When Hf2B3 (Cmcm) is calculated with r²SCAN+rVV10, the formation energy is -0.98 eV atom⁻¹.

When Hg2Cd3SeS4 (I-4m2) is calculated with HSE06 with spin-orbit coupling where it matters, averaged at 300 K, the avg. m_h* at the HSE06 level is 1.06 mₑ.

When TaSb2 (C2/m) is calculated with r2SCAN, the formation energy is -0.17 eV atom⁻¹.

We ran PBEsol on ordered Zr0.75Ti0.25N (R-3m) and found that its formation energy is -1.90 eV atom⁻¹.

We ran r²SCAN+rVV10 on NbBaS3 (P6_3/mmc) and found that its magnetic moment per atom is 0.00 μB/atom.

When ZrCuRbTe3 (P2_1/m) is calculated with r²SCAN+rVV10, the CBM effective mass is 0.61 mₑ.

We ran r2SCAN on the Sn2Cu17(0001) surface (R-3m) and found that its specific surface energy is 1.25 J/m².

We ran r²SCAN+rVV10 on Ti4InSe8 (R-3m) and found that its volume is 23.9 A^3/atom.

When the AgYSb2(103) surface (P4/nmm) is calculated with r2SCAN, the specific surface energy is 0.73 J/m².

We ran r2SCAN on CdCu2GeTeS3 (Cm) and found that its r2SCAN electronic dielectric constant is 9.58.

When the Fe2TbGeN(110) surface (Cmcm) is calculated with r2SCAN, the E_vac − E_F is 3.31 eV.

When Ni2CaSi2 (I4/mmm) is calculated with r2SCAN, the volumetric mass density is 4.70 g/cc, the energy relative to the most stable decomposition products is -40 meV per atom, the cohesive energy (E_coh) is 4.79 eV atom⁻¹ and the density of states at the Fermi energy is 0.54 per eV per atom.

When Mo3N2 (Immm) is calculated with r2SCAN, the computed bandgap is 0.00 eV.

We ran r2SCAN on V3Ni12Al (P-6m2) and found that its volumetric mass density is 8.43 g/cc, its energy relative to the most stable decomposition products is 13 meV per atom, its cohesive energy (E_coh) is 4.86 eV atom⁻¹ and its density of states at the Fermi energy is 0.52 per eV per atom.

We ran r²SCANh on Al15Cu16AsSe16S16 (C2) and found that its formation energy is -0.85 eV atom⁻¹.

We ran r2SCAN on GaScO3 (C2/m) and found that its volumetric mass density is 4.59 g/cc, its energy relative to the most stable decomposition products is 0 meV per atom and its cohesive energy (E_coh) is 6.05 eV atom⁻¹.

We ran PBEsol on the (130) surface of Ti3GaC (Cmcm) and found that its E_vac − E_F is 4.12 eV.

As measured, Bi2O3 (P21/c) has a formation enthalpy of -577 kJ/mol (298 K). We ran r2SCAN on HP-Bi2O3 and found that its formation energy is -1.25 eV atom⁻¹.

When chalcopyrite MgSiP2 (I-42d) is calculated with HSE06, the valence-band N_v*K* at the HSE06 level is 0.9, the smallest principal hole effective mass (HSE06) is 0.34 mₑ, the HSE06-calculated hole mass m_h along the highest-mass direction is 0.61 mₑ, the smallest HSE06 direct gap between the top two valence bands near the band edge is 0.25 eV, the assured HSE06 complexity factor for holes is 0.9 and the assured hole density-of-states effective mass (HSE06) is 0.46 mₑ.

We ran r2SCAN on a neutral missing N atom in Ti6N5 (C2/m) and found that its net moment change per monovacancy (ΔM_vac) is 0.20 μ_B.

We ran HSE06 with spin-orbit coupling where it matters, over all directions on Mg4TeO7 (F-43m) and found that its CBM effective mass is 0.34 mₑ.

When Nd8NiGa7O24 (P-1) is calculated with r²SCAN+U (remark: 4f moments left out; the magnetic order is undecided), the maximum on-site magnetic moment is 1.04 μ_B, the saturation magnetization is 0.03 T and the energy of the lowest non-ferromagnetic order relative to the ferromagnetic state is 0.0 meV per magnetic atom.

We ran r2SCAN on the Zn18CdMg17Se18S18(11-20) surface (P3m1) and found that its ionisation energy is 6.22 eV.

When the Al8Ge(411) surface (I4/mmm) is calculated with r2SCAN, the E_vac − E_F is 4.21 eV.